When AcInGa [P6_3mc] (spin-orbit: if heavy) is calculated with the bands' velocities (r2SCAN, with PBEsol's spin-orbit correction), the plasma energy ħω_p (r2SCAN) is 3.19 eV.

We ran HSE06+D3 on ZnAl2SnP4 [I-4] and found that its net spin moment is 0.00 μB/atom.

When FeGeO3F [Amm2] is calculated with r2SCAN+U, the highest magnetic moment on any atom is 3.90 μ_B, the saturation magnetization is 0.00 T and the energy of the lowest non-ferromagnetic order relative to the ferromagnetic state is -56 meV per magnetic atom.

We ran r2SCANh on GaTh3N5 [P4/ncc] and found that its calculated VBM–CBM gap is 3.09 eV.